An Y-for-La substitution complexed with a Sr-for-La substitution in hexagonal lanthanum(III) oxide (charge 0, spin 1/2, about C1 symmetry, nucleus: La with 7 O at 2.36 to 2.73 Å, 2.66 Å from the atom with the most spin) was studied in DD-PBE0 on HSE06 geometries (remark: a lower, rearranged state exists), where its site spin magnetisation (Voronoi-cell integration) equals -0.007 electrons.

the reaction 1/3 AlH3(N(CH3)3)(g) + 1/2 [RhCl(CO)2]2(g) → Rh(s) + 1/3 AlCl3(g) + 1/3 N(CH3)3(g) + 2 CO(g) + 1/2 H2(g) was studied in rev-vdW-DF2 (remark: this method missed its lab check, putting depositions too far uphill), where its ΔE_rxn (electronic) equals 0.67 eV, its free energy of reaction, ΔG_r, at 200 °C and a partial pressure of 1 bar for each gas equals -0.99 eV, its free energy of reaction, ΔG_r, at 300 °C and a partial pressure of 1 bar for each gas equals -1.31 eV and its free energy of reaction, ΔG_r, at 400 °C and a partial pressure of 1 bar for each gas equals -1.62 eV.

H in an interstitial position complexed with a substitutional Sn impurity in germanium-I (experimental lattice constants, q = -1, C_3v point group) was studied in RPBE (remark: the cell may be too small), where its bond length r(H–Ge) at the defect centre (64-site cell, one-point Brillouin-zone sampling) equals 1.663 Å.

Within rev-vdW-DF2, the reaction SiH3Cl* → SiH3* + Cl* on Si-terminated NbSi2(10-12) precovered with 7.8 CH3 per nm² (1.53 nm² cell) (remark: this method missed its lab check on clean surfaces' barriers; the barrier may be too high, as the path starts above the reactants' lowest state; the surface itself rearranges; the layer rearranges into a higher form than its reference, and a lower one may exist; may include a further rebuilding of the surface; the barrier may be too low, as DFT didn't follow the whole path) is found to have an energy of the activated complex relative to the reactant in the gas phase of 0.46 eV and a ΔΔE_TS (covered − clean, each vs. gas phase) of 1.24 eV.

Within HSE06 on r²SCAN+rVV10 geometries, layered hexagonal (held flat) AlN with Mg on 25% of the cation sites and Ge on 25% of the cation sites (stress-free, one quasi-random Al24Mg12Ge12N48 cell) (remark: this method missed its lab check) is found to have a calculated VBM–CBM gap (counting any defect levels) of 2.27 eV.

Diffusion of interstitial Ar in palladium (Pd) (space group Fm-3m, No. 225) (at rest: Ar in a Pd site, Pd expelled, highest 3D-diffusion saddle, Ar with 6 Pd neighbours, host Pd off lattice sites) was studied in r²SCAN (remark: run without spin, though r2SCAN would give the crystal moments), where its energy ħω of the lower of the two Ar modes transverse to the diffusion path (frozen lattice) equals 22 meV and its vibrational quantum of Ar for the higher of two modes orthogonal to the reaction coordinate (rigid host) equals 41 meV.

Within r²SCAN+rVV10, layered hexagonal (held flat) Al0.67Sc0.33N with C on 4.17% of the anion sites and O on 4.17% of the anion sites (stress-free, one quasi-random Al32Sc16C2N44O2 cell) is found to have a CN_eff(O) of 3.7, an average length of bonds to O of 2.018 Å, a CN_eff(C) of 4.8 and an average length of bonds to C of 2.024 Å.

Within r²SCAN on HSE06 geometries, a Si-for-In substitution complexed with a Mg-for-In substitution in bixbyite indium sesquioxide (charge +1, spin 1/2, on the In site with 6 O at a mean 2.18 Å and the In site with 6 O at a mean 2.19 Å, about C1 symmetry, nucleus: In with 6 O at 2.12 to 2.29 Å, 2.24 Å from the atom with the most spin) (remark: a lower, rearranged state exists) is found to have an e²Qq/h of ¹¹⁵In of 150 MHz and a site spin magnetisation (Voronoi-cell integration) of -0.005 electrons.

Within r²SCAN on HSE06 geometries, vanadium (V, which isn't a vacancy) on Al's site in α-Al2O3 (space group R-3c) (charge 0, spin 1, about C3 symmetry, nucleus: Al with 6 O at 1.85 to 1.99 Å, 2.69 Å from the atom with the most spin) (remark: the isotropic part lacks core polarization) is found to have an a_iso(²⁷Al) of -0.96 MHz and a ²⁷Al anisotropic hyperfine constant b (A∥ = a + 2b) of 0.83 MHz.

Ca diffusing by the vacancy mechanism in hafnium diboride (HfB2) (space group P6/mmm, No. 191) (substitutional on the Hf site, paired with V_Hf) was studied in optB86b-vdW on r²SCAN geometries (remark: not checked against measurements; may not be converged with the cell's size), where its E_b(solute–vacancy), with E_b > 0 for attraction equals -0.36 eV.

A Si-for-Hf substitution complexed with an Al-for-Zr substitution in HZO (HfZrO4) (space group Pc, No. 7) (polar orthorhombic phase, Hf and Zr in alternate (001) planes, charge 0, spin 1/2, about C1 symmetry, nucleus: O with 1 Si at 1.86 Å, 1 Hf at 2.10 Å and 1 Zr at 2.25 Å, 2.23 Å from the atom with the most spin) was studied in PBEsol on HSE06 geometries (remark: a lower, rearranged state exists), where its isotropic hyperfine interaction with the oxygen-17 nucleus equals -35.9 MHz, its ¹⁷O dipolar hyperfine coupling T (A∥ = a_iso + 2T) equals -44.6 MHz, its oxygen-17 quadrupole coupling constant (QCC) equals -3.24 MHz and its site spin magnetisation (Voronoi-cell integration) equals 0.280 electrons.

Within r²SCAN + harmonic transition-state theory, a near-interface Si dangling bond backed by three N, Si3N4 on GaN(1-100) (4.5 Å into the amorphous Si3N4 from interface 1, total charge 0, reaction: Si• + H2 → Si-H + H) (remark: one path at one site in one model; the released atom ends up bonded, not free; only H's modes are counted; no tunnelling; not checked against measurements) is found to have a forward H/D kinetic isotope effect at 125 °C of 5.1 and a forward H/D kinetic isotope effect at 400 °C of 2.9.